Calculated properties

B19 TiAu, -1.5% uniaxial strain parallel to [010]
functional: PET-OMat-S (machine-learned potential)
energy relative to the unstrained cell: 0.609 meV/atom
uniaxial stress, positive in tension: -0.758 GPa

TcCuF6 (R-3, rhombohedral), (0001) plane strained biaxially by -1.5%
functional: PBEsol
energy relative to the unstrained cell: 1.217 meV/atom
mean in-plane stress, positive in tension: -0.662 GPa